The (100) surface of TlPbBr3 (space group Cmcm) (8.7 Å film) was studied in PBEsol, where its CBM depth below vacuum equals 3.28 eV.
Within LDA, a freestanding sheet of Mo1 Se2 Te2 W1 is found to have a CBM depth below vacuum of 4.05 eV.